Calculations on AlN₃SiSr in No. 9 with r2SCAN meta-GGA yield an incompressibility of 172 GPa.
With a photodiode's simulation (drift-diffusion, with HSE06's gap and AMSET on r²SCAN's bands), we obtain for AgAlS₂ (silver aluminum sulfide) in No. 156 a PD bandwidth of 2.96 GHz, an efficiency-bandwidth product of 2.96 GHz, a saturation current density J_sat of 351.4 A/cm² and a quantum efficiency η at λ = 193 nm of 100 %.
With r2SCAN meta-GGA, we obtain for MgCd3Se4 in P-43m a ΔE_f of -0.94 eV/atom.
Calculations on CCo₂SiY in No. 63 with r2SCAN meta-GGA yield a magnetic moment per atom of 0.00 μB/atom.
Calculations on NaPH₂ (sodium dihydrogen phosphide) in No. 15 with r²SCAN+rVV10 yield a ΔE_f of -0.27 eV/atom.
Calculations on CGeMn₃ in No. 140 with r2SCAN meta-GGA yield a modulus of rigidity (G) of 91 GPa and a Young's modulus E of 225 GPa.
With HSE06 hybrid DFT, we obtain for CsCuZrS3 in Cmcm a magnetic moment per atom of 0.00 μB/atom.
With isotropic Eliashberg theory in r²SCAN, we obtain for the hafnium germanide Hf₃Ge₂ in No. 127 an isotropic Eliashberg T_c (r2SCAN) of 0.8 K.
With strained cells' levels (r²SCAN, without spin-orbit coupling), we obtain for Tl₃TaSe₄ (thallium tantalum selenide) in No. 217 a CBM deformation potential E_def of 1.4 eV.
Calculations on a (111)-oriented surface of NbMn intermetallic in No. 221 (spin-paired calculation) with r2SCAN meta-GGA yield a surface energy σ of 3.31 J/m^2.
With HSE06 hybrid DFT, we obtain for Ge₂O₅Sr in No. 55 a ΔE_f of -2.08 eV/atom.
Calculations on the silver copper tantalum sulfide AgCu₂TaS₄ in No. 111 with r²SCANh yield a ΔE_f of -0.72 eV/atom.
With r2SCAN meta-GGA, we obtain for Hf6N5 in C2/m a resistivity ρ at 300 K of 39.8 uOhm cm.
Calculations on scheelite-type sodium perrhenate with r²SCAN+rVV10 yield an incompressibility of 38 GPa.
Calculations on Ge₂O₆Ti in No. 136 with HSEsol yield a calculated E_g (direct) of 3.27 eV, a calculated band-gap energy (incl. SOC) of 3.27 eV, a ρ of 5.65 g cm⁻³ and an energy above the lowest-energy combination of other phases of 38 meV atom⁻¹.
With r2SCAN meta-GGA, we obtain for CaGaSn intermetallic in No. 194 a magnetic moment per atom of 0.00 μB/atom.
Calculations on the barium neodymium gallium oxide BaNdGaO₄ in No. 107 with an optimally tuned hybrid (remark: 4f levels left out) yield a calculated E_g of 5.19 eV.
Calculations on Cd₂P₃SbSn₂ in No. 5 with AMSET without the carriers' screening of phonons (r²SCAN's bands fitted to HSE06's, with spin-orbit coupling) yield a fraction of hole scattering due to polar phonons in the pure crystal at 600 K of 89 %, a ratio of the maximum p-type power factor along the best axis to the worst-axis power factor at the same carrier concentration (AMSET, 600 K) of 1.3, a (S²σ)_max for hole doping along the highest-PF axis (AMSET, T = 600 K) of 35.3 μW/(cm K²), a σ (p = 10¹⁹ cm⁻³, 600 K, AMSET) of 88 S/cm and a μ_p from AMSET at 600 K and 10¹⁹ holes/cm³ of 55 cm²/(V s).
With r²SCAN+rVV10, we obtain for the vanadium molybdenum oxide V₃MoO₆ in No. 146 an incompressibility of 217 GPa.
With r2SCAN meta-GGA, we obtain for the (10-1) surface of Pt3Si in C2/m a work function φ of 5.17 eV.
With r²SCAN+U, we obtain for Mg3FeO4 in C2/m (temperature: 300) (remark: without scattering by spins) a lattice thermal conductivity along the most conductive direction at room temperature (BTE, r2SCAN+U) of 24.11 W m⁻¹ K⁻¹, a directionally averaged isotopically pure lattice thermal conductivity κ_lat at room temperature from the Boltzmann transport equation with r²SCAN+U of 20.62 W m⁻¹ K⁻¹, an a-axis lattice thermal conductivity κ_lat at room temperature (r2SCAN+U, phonon BTE) of 19.69 W m⁻¹ K⁻¹, a b-axis κ_L at room temperature from the phonon BTE with r2SCAN+U of 16.63 W m⁻¹ K⁻¹ and a c-axis lattice thermal conductivity at room temperature from the Boltzmann transport equation with r2SCAN+U of 23.04 W m⁻¹ K⁻¹.
Calculations on Ca₃Ge₂P₄ in No. 14 with r²SCAN+rVV10 yield a modulus of rigidity (G) of 43 GPa and a Young's modulus E of 104 GPa.
Calculations on Nd6NpO12 in R-3 with r2SCAN meta-GGA yield an incompressibility of 137 GPa.
Calculations on Br₆Cs₂HgSb in No. 225 with r²SCAN+rVV10 yield an a-axis plasma frequency of 2.60 eV, a ħω_p,b of 2.60 eV, a Drude plasma frequency for E ∥ c of 2.60 eV and a largest plasma energy ħω_p along any direction of 2.60 eV.
With phonons at Γ and the response to a field (r²SCAN+rVV10), we obtain for Ag2CdSiTe4 in I-4 (temperature: 600, bands: hse06, carriers: holes, doping: 19) a zero-frequency dielectric constant ε(0) given to AMSET of 11.2 and a ħω_po of 18 meV.
With HSE06+D3, we obtain for beta-tellurium dioxide in No. 61 a magnetic moment per atom of 0.00 μB/atom.
With r2SCAN meta-GGA, we obtain for the (001) surface of alpha-WB in I41/amd a surface energy σ of 2.72 J/m^2.
With the Boltzmann equation for a metal (on r²SCAN's electron-phonon coupling, with PBEsol's spin-orbit correction), we obtain for the hafnium selenide Hf₃Se₂ in No. 139 an electron λ_mfp (300 K, r2SCAN, any SOC correction applied) of 9.5 nm, a ρ_ph(300 K) from r2SCAN with any SOC correction of 29.40 uOhm cm, a 300 K resistivity of 8-nm-wide square nanowires from r2SCAN, corrected for spin-orbit interaction where applicable of 39.4 uOhm cm, a Drude relaxation time at room temperature (r2SCAN, with any spin-orbit correction) of 13.5 fs, a ratio of the resistivity along the least conductive direction to that along the most conductive of 14.09 and an intrinsic (phonon-limited) resistivity along the easy transport direction at room temperature of 20.29 uOhm cm.
Calculations on half-Heusler RhScTe with AMSET (on HSE06's bands) yield a μ_e in the photodiode of 155.7 cm²/(V s) and a hole mobility in the photodiode of 378.1 cm²/(V s).
With AMSET without the carriers' screening of phonons (r²SCAN's bands fitted to HSE06's, with spin-orbit coupling), we obtain for Al₂SiTe in No. 122 a μ_h (AMSET, 900 K) of 35 cm²/(V s), a (S²σ)_max for hole doping (AMSET, T = 900 K) of 43.4 μW/(cm K²), a Seebeck coefficient calculated with AMSET at 900 K and a hole concentration of 10¹⁹ cm⁻³ of 464 μV K⁻¹, a figure of merit zT at 900 K and optimal hole doping, using an assumed value of κ_l of 1.53, a second-best-axis μ_p at 900 K computed with AMSET of 38 cm²/(V s) and a hole POP scattering rate at 900 K (undoped crystal) of 71.6 per ps.
Calculations on the yttrium copper silicide Y₃Cu₄Si₄ in No. 71 with r²SCAN+rVV10 yield a magnetic moment per atom of 0.00 μB/atom.
Calculations on the zinc indium gallium oxide Zn₃InGaO₆ in No. 160 with HSE06 hybrid DFT yield a calculated E_g (direct) of 2.80 eV and a calculated band-gap energy (incl. SOC) of 2.79 eV. Measurements on Zn3InGaO6 (amorphous) find an optical gap of 2.95 eV (298 K, nominal target composition, film Zn content differs, Tauc plot).